Computed values

Formula  Space group  Case  Functional  Remark  Result
Sr-Cu-Zn compound Sr2Cu2Zn  Immm, no. 71  (100) surface plane, film 4.2 angstroms in thickness  PET-OMat-S (machine-learned potential)  -  γ_surf 0.54 J/m^2
La-Au-Ga compound LaAuGa5  P4/mmm, no. 123  neutral Au-site vacancy, 28-atom cell, μi = μi(pure element)  PBEsol  -  defect formation energy 1.48 eV
MoSTe  P3m1, no. 156  neutral Mo-on-Te antisite defect (site 1 of 3), periodic cell with 36 atoms  r2SCAN+rVV10  doubtful: the result may have an error that comes from the set-up or the analysis  average outward displacement of the defect's nearest neighbors -0.018 angstrom
Y-Rh-Cu compound Y6Rh5Cu  Cmmm, no. 65  (010) surface plane, film 14.3 angstroms in thickness  r2SCAN  -  theoretical energy band gap 0.00 eV